Calculated properties

Al15C4GaO16 (space group Pm)
functional: r²SCAN
magnetization M: 0.00 Bohr magnetons per atom

GeLaO6Ta (space group P312)
functional: r²SCAN
magnetization M: 0.00 Bohr magnetons per atom

AsNb6Se2 (space group Pnnm)
functional: r²SCAN
magnetization M: 0.00 Bohr magnetons per atom

ordered Cs0.5K0.5C4 (space group P-3m1)
functional: r²SCAN+rVV10
magnetization M: 0.00 Bohr magnetons per atom

PbCdZn4BeIn8Se20 (space group I-4)
functional: r²SCAN+rVV10
magnetization M: 0.00 Bohr magnetons per atom

Nd8O32SiV7 (space group I222)
functional: r²SCAN
remark: 4f moments left out; the magnetic order is undecided
magnetization M: 0.02 Bohr magnetons per atom

O4ScW (space group Cmmm)
functional: r²SCAN+U
magnetization M: 0.00 Bohr magnetons per atom

AlNbTi2 (space group I4/mmm)
functional: r²SCAN
magnetization M: 0.00 Bohr magnetons per atom